HfO2 (amorphous, 6.7 surface F per nm²), HfCl4 adsorbed on a full inhibitor layer of aniline (bound by aniline → aniline*; 3.3 per nm²), less one molecule per cell,, A = 1.19 nm², P = 10 Pa | transition-state theory on optB88-vdW//r2SCAN+rVV10 (remark: not checked against measurements; it binds more strongly between the inhibitors; one patch of a glass that a learned potential made; the slab has a lower form; with estimated vibrations) | log10 of the fractional coverage of physisorbed or chemisorbed intact molecules in equilibrium with the gas at 250 °C, not counting reactions: -2.3
bare Cu(110) surface, reaction C5H14NSi* → CH2* + C4H12NSi* at a full inhibitor layer of (dimethylamino)trimethylsilane (bound by SiMe3(NMe2) → SiC5H14N* + ½ H2; 1.9 per nm²), 1.08 nm² supercell | r2SCAN+rVV10 (remark: the saddle may be that of another motion) | Si–C separation at the saddle point for the bond that breaks: 3.37 angstrom | lower bound on ν_imag of the transition state: 98 cm⁻¹ | ZPE correction to Ea: -0.07 eV
bare W(110) surface, reaction Hf(NMe2)4 → Hf(NMe2)3* + NMe2* (Hf(NMe2)4 = tetrakis(dimethylamido)hafnium) at a full inhibitor layer of chlorotrimethylsilane (bound by SiMe3Cl → SiC3H9* + Cl*; 2.0 per nm²), A = 1.48 nm², P = 10 Pa | transition-state theory on optB88-vdW//r2SCAN+rVV10 (remark: not checked against measurements; from a constrained structure, not a true saddle; the inhibitors move aside, over an unknown barrier; the top may be a constrained point on the way into the layer; with estimated vibrations) | log10 of the forward rate constant from the adsorbed state (s⁻¹) at 250 °C: -1.3
pristine (100) surface of TiN, reaction Mo(CO)6 → Mo(CO)5* + CO* at a full inhibitor layer of CF3COOH (bound by CF3COOH → C2O2F3* + ½ H2; 5.6 per nm²), less one molecule per cell,, A = 1.78 nm², P = 10 Pa | transition-state theory on r2SCAN+rVV10 (remark: not checked against measurements; from a constrained structure, not a true saddle; the product can fall back, so it assumes a further step that takes 1 s; with estimated vibrations) | common logarithm of the net per-site reaction rate in s⁻¹ at 150 °C, competition from other reactions ignored: -16.9 | common logarithm of the net per-site reaction rate in s⁻¹ at 250 °C, competition from other reactions ignored: -16.7 | common logarithm of the net per-site reaction rate in s⁻¹ at 350 °C, competition from other reactions ignored: -16.5
OCH3-covered SiO2(101) in the α-cristobalite phase with an areal density of 4.9 OCH3/nm², reaction OMe* + HfCl4 → Cl* + HfCl3(OMe), A = 1.63 nm², P = 10 Pa | transition-state theory on optB88-vdW//r2SCAN+rVV10 (remark: r2SCAN+rVV10 missed its lab check on sticking probabilities) | Arrhenius activation energy referenced to the adsorbed state at 250 °C: 1.36 eV | log10 of the forward rate constant from the adsorbed state (s⁻¹) at 250 °C: -1.8 | log10(k_rev/s⁻¹) at 250 °C: 8.3 | log10 of the reactive sticking probability at 250 °C: -9.8